According to r2SCAN, the (110) surface of CuAuSn in F-43m has a surface energy per unit area of 0.88 J/m2.
At the r2SCAN+rVV10 level, the (100) surface of LiCuGa2Te4 in I-4 shows a surface energy per unit area of 0.56 J/m2.
At the r2SCAN+rVV10 level, the (111̄) facet of monoclinic Na2 Pb2 S3 in C2/m, No. 12 shows a surface energy per unit area of 0.38 J/m2.
At the r2SCAN level, the (100) facet of tetragonal Ag1 Pb2 in I4/mcm, No. 140 shows a surface energy per unit area of 0.51 J/m2.